* diamond cubic Si in Fd-3m, Te on Si's site next to interstitial N, charge +1, Cs symmetry, local vibrational mode: the highest of 3: HSE06 at r2SCAN's lattice harmonic vibrational frequency (64-site supercell, single k-point) 1063 cm⁻¹
* α-quartz silica, (F<sub>i</sub> + H<sub>i</sub>) complex, charge 0, C1 symmetry, local vibrational mode: the highest of 3, mainly a stretch of O-H: RPBE at r2SCAN's lattice harmonic vibrational frequency (72-site supercell, single k-point) 3556 cm⁻¹
* monoclinic hafnium oxide in P2<sub>1</sub>/c, (Sn<sub>Hf</sub> + H<sub>i</sub>) complex, charge -1, C1 symmetry, local vibrational mode: the 3rd highest of 3: RPBE at r2SCAN's lattice vibrational frequency in the harmonic approximation 944 cm⁻¹
* β-Si<sub>3</sub>N<sub>4</sub>(0001) with NH<sub>2</sub> and NH coverages of 6.0 and 6.0 nm⁻², band of the rock of NH2 bonded to Hf and Si (one mode per cell) at the reacting site after the step N-HfCl3* + NH3 → N-HfCl2(NH2)* + HCl (earlier: HfCl4 binds at N-H and loses Cl as HCl), 1.5 nm² surface cell: DFT (PBEsol) (remark: such values missed their lab check in r2SCAN+rVV10; the product may have lower forms; less sure, as it couples to atoms that were held) vibrational frequency in the harmonic approximation 815 cm⁻¹